## gallium antimonate (F4̄3m)
DFT (PBEsol) results
static relative permittivity: 6.8

## Al₂AsPSe₆Te₂ (P1)
PET-OMat-S (machine-learned potential) results
isotropic shear modulus μ (Hill approximation): 8.32 GPa
VRH Young's modulus: 20.79 GPa
Hill-averaged Poisson ratio: 0.249
aggregate compressional wave velocity VP: 2.465 km/s
transverse elastic wave velocity in the polycrystal: 1.425 km/s
Debye temperature derived from elastic moduli: 151.5 K

## HfCrN (P4/nmm)
SCAN results
enthalpy of formation: -1.28 eV per atom

## GeO (P213)
hybrid DFT (HSE06) results
calculated band gap: 3.57 eV

## HfAu6Ga (P4/mmm)
DFT (PBEsol) results
remark: without LO-TO splitting
highest phonon wavenumber at q = 0 (without LO–TO splitting): 136 cm⁻¹

## Fr2CuF5 (P4/mmm)
DFT (PBEsol) results
remark: doubtful
frequency of the lowest Γ-point optical mode (negative values denote imaginary frequencies): 41.78 cm⁻¹

## PtCu₃ (I4/mmm)
revTPSS results
electronic density of states near the Fermi level (within about 0.2 eV): 0.278 states/eV per atom

## Mn5Ga (Cmmm)
N12 results
electronic density of states near the Fermi level (within about 0.2 eV): 1.084 states/eV per atom
electron spin polarization in an energy window around EF: 48.57 %
max. atomic spin moment ms: 2.482 μB

## Ti₃MoC₂N₂ (P4mm)
PET-OMAD-S (machine-learned potential) results
frequency of the lowest Γ-point optical mode (negative values denote imaginary frequencies): 138.4 cm⁻¹

## InSnSb (P3m1)
HSEsol results
volume: 28.2 Å³/atom

## NbV₂RuN₄ (P3m1)
DFT (PBEsol) results
remark: doubtful
ρab (phonon-limited, 300 K): 101.7 μΩ-cm
ρph(300 K) along c: 399.0 μΩ-cm
electron-phonon coupling constant λ: 1.425
300 K electron mean free path: 1.104 nm

## lithium iodide (P3̄m1), [11̄00] axis strained uniaxially by -0.5%
vdW-DF2 results
calculated band gap: 3.86 eV
experiment: unstrained LiI (Fm-3m): band gap = 6.0 eV

## AuCuF₆ (R3̄), shear strain of +4.5% between the [0001] and [112̄0] directions
DFT (PBEsol) results
energy relative to the unstrained structure: 2.257 meV per atom
shear stress τ: 1.187 GPa

## BaSrPdGa (R3m), 4 GPa
DFT (PBEsol) results
frequency of the lowest Γ-point optical mode (negative values denote imaginary frequencies): 70.26 cm⁻¹

## V₆PtZn (Pm3̄)
MACE-MPA-0 (machine-learned potential) results
frequency of the lowest Γ-point optical mode (negative values denote imaginary frequencies): 78.40 cm⁻¹

## BaSc₂HfO₆ (R3)
OFR2 results
calculated band gap: 4.54 eV